[DFT-LDA] BaGaBi (P3m1): computed bandgap energy = 0.31 eV
[r²SCAN] rhombohedral Ca2LuSbO6 (#148), (11-20)-oriented surface, thickness t = 11.4 Å: E_vac − E_VBM = 5.92 eV
[r2SCAN+D3(BJ)-ATM] cubic ZrCu4Zn (#216), point defect V_Cu^0, 24-atom supercell, elemental reference states: energy of formation = 1.31 eV
[HSE] monoclinic Sr2In2Al (#12), (0 0 1)-oriented surface, thickness t = 10.5 Å: DOS within ~0.2 eV of EF = 0.401 states/eV per atom
[r²SCAN] rhombohedral MgSc2Pd4Sn (#166), (11-20)-oriented surface, thickness t = 4.6 Å (remark: doubtful): DOS within ~0.2 eV of EF = 0.502 states/eV per atom
[rev-vdW-DF2] monoclinic Ru3CuAl6 (#5): DOS within ~0.4 eV of EF = 0.344 states/eV per atom
[HSE] elpasolite Rb2NaCrF6, (1 1 0)-oriented surface, thickness t = 8.9 Å: surface formation energy = 0.45 J m-2
[GGA-PBEsol] Sc6Ru5Ge (Immm), neutral Ge-on-Ru antisite (site 3 of 3), 24-atom cell, from the pure elements: energy of formation = -0.90 eV
[r²SCAN] monoclinic Cu3ZnF8 (#8): DOS within ~0.4 eV of EF = 0.119 states/eV per atom, spin polarisation of the electronic states near the Fermi level = -97.54 %, maximum local spin moment = 0.821 Bohr magnetons
[DFT-LDA] orthorhombic SrPd2Sb (#62), (1 0 0)-oriented surface, thickness t = 11.6 Å (remark: doubtful: it includes the strain energy of another functional's geometry): surface formation energy = 1.17 J m-2
[r²SCAN] trigonal ZrVI6 (#162) (remark: not the ground state): maximum local spin moment = 2.647 Bohr magnetons
[GGA-PBEsol] Zr2Ti3O5 (C2/m): DOS within ~0.4 eV of EF = 0.435 states/eV per atom, mixing enthalpy with respect to C2/m TiO and C2/m ZrO = 58.54 meV per atom
[r2SCAN+SOC] tetragonal ordered LaIn0.2Al0.8 (#123), point defect V_La^0 (site 3 of 3), 40-atom supercell, elemental reference states (remark: doubtful: it includes the strain energy of another functional's geometry): energy of formation = 1.98 eV
[BLYP] hexagonal Nb4NiInC2 (#187), (11-20)-oriented surface, thickness t = 6.2 Å: DOS within ~0.2 eV of EF = 0.666 states/eV per atom
[DFT-LDA] hexagonal Au3Ag (#187), (11-20)-oriented surface, thickness t = 5.7 Å (remark: doubtful: it includes the strain energy of another functional's geometry): surface formation energy = 1.63 J m-2
[r2SCAN+rVV10] cubic CdO (#225), point defect Ni_Cd, substitution level 1/16: spin polarisation of the electronic states near the Fermi level = -3.87 %, net spin magnetisation per cell = 2.003 Bohr magnetons, maximum local spin moment = 1.676 Bohr magnetons
[r2SCAN+rVV10] SrAuAs (P63/mmc), S substituting for As, 1 in 8: computed occupied-unoccupied gap = 0.000 eV
[HSE] monoclinic ordered Cd0.4Zn0.6S (#8), (0 1 0)-oriented surface, thickness t = 7.8 Å: ⟨dNN⟩ = 2.332 Å, separation of the film's two opposite outermost atomic planes = 6.502 Å, separation of the closest pair of atoms = 2.264 Å
[GGA-PBEsol] tetragonal CaFeCoC2 (#119), (1 0 0)-oriented surface, thickness t = 5.1 Å: computed bandgap energy = 0.00 eV
[MS1] trigonal Pt2SSeTe2 (#164), point defect Br_S, substitution level 1/6 (remark: doubtful: it includes the strain energy of another functional's geometry): ΔE_sub = 0.49 eV
[MS1] cubic Hf3Si (#223), point defect Ge_Si, doped with 25% germanium: DOS within ~0.4 eV of EF = 1.017 states/eV per atom
[GGA-PBEsol] Ti2Ga (I4/mmm), Si substituting for Ga, 1 in 9: DOS within ~0.4 eV of EF = 0.909 states/eV per atom
[HSE12] LaNi3Zn2, (110)-oriented film, roughly 12 angstroms thick, using the ordered phase's crystallographic axes: DOS within ~0.2 eV of EF = 0.383 states/eV per atom
[HSE] WPd6Zn (P4/mmm), neutral Pd-on-Zn antisite, 32-atom cell, from the pure elements (remark: doubtful: it includes the strain energy of another functional's geometry): energy of formation = 1.45 eV